Computed values

DFT-LDA predicts that a (10-10)-oriented surface of rhombohedral MgAl (R-3m, rhombohedral) (3.5 Å film) (remark: doubtful: it includes the strain energy of another functional's geometry) has a surface energy per unit area of 1.02 J/m2. DFT (PBE) predicts that a (10-10)-oriented surface of wurtzite AlN (8.0 Å film) (remark: doubtful: it includes the strain energy of another functional's geometry) has a surface energy per unit area of 2.22 J/m2.